Computed values

a-In-Ga-O (cation ratio In:Ga = 1:5), Ga atom (neighbours O at 1.83, 1.85, 1.86 and 1.93 Å; nearest metal In at 3.00 Å; 4.41 Å from the defect) at an O vacancy holding two H (charge +1; as H2; the missing O was bonded to 3 Ga; nearest metals Ga at 2.2 Å, Ga at 2.2 Å, Ga at 2.5 Å, In at 3.5 Å and Ga at 3.7 Å) by HSE06 on r2SCAN geometries (remark: not checked against measurements; a learned potential made the glass; it may ionize in a larger cell; this method's Ga and In couplings were 30 to 70% too small in two measured radicals; the isotropic part lacks core polarization; this form is never the stable one in HSE06) -> Fermi contact term of the ⁶⁹Ga nucleus 154 MHz, smallest-magnitude principal value of the ⁶⁹Ga hyperfine tensor 150 MHz, ⁶⁹Ga hyperfine principal value (intermediate in magnitude) 150 MHz, largest-magnitude principal component of the gallium-69 hyperfine interaction 161 MHz